First-principles data

At the optB86b-vdW level, CGe2Si (space group P-4m2, No. 115) (biaxially strained by -2% in the (100) plane) shows a density of states within about 0.2 eV of the Fermi level of 0.070 states/eV per atom, an energy relative to the unstrained cell of 9.920 meV/atom and a mean in-plane stress, positive in tension of -4.851 GPa.